Computed values

Compound, Space group, System, Functional, Result
K3SiF7, P4/mbm, (210) surface, r²SCAN+rVV10, surface energy 0.4 J/m2
cubic ordered Hg0.25Cd0.75S, #215, -, "PBEsol, with HSE06's band energies", "acoustic phonons' share of the electrons' resistance, to the nearest 5% 5 %; momentum relaxation time of electrons 45 fs; electron mobility from full matrix elements, along the best axis 510 cm²/(V s); size of the Seebeck coefficient with 10¹⁸ electrons per cm³, by that model 220 μV/K; electrons' density-of-states mass on HSE06's bands 0.15 mₑ; weighted electron mobility, the mobility times the density-of-states mass to the power 3/2 29 cm²/(V s)"